{"compound": "Mn at the coincidence-lattice interface between Ir(111) and Si-terminated 3C-SiC(111)", "system": "energetically preferred site, 0.77 nm² of interface per solute atom, 4:3 surface cells matched at 30°, mismatch strain of 1.9% and 1.9% taken up by SiC", "method": "DFT-r2SCAN", "remark": "an idealized interface, with no sites tried inside the SiC", "smallest Mn-Ir spacing around the Mn solute [Å]": 2.64, "smallest Mn-C spacing around the Mn solute [Å]": 2.69, "smallest Mn-Si spacing around the Mn solute [Å]": 2.88, "Bader charge of solute Mn [e]": 1.02, "Hirshfeld magnetic moment of the Mn solute [Bohr magnetons]": 3.72, "Voronoi volume of the Mn solute [Å^3]": 14.8}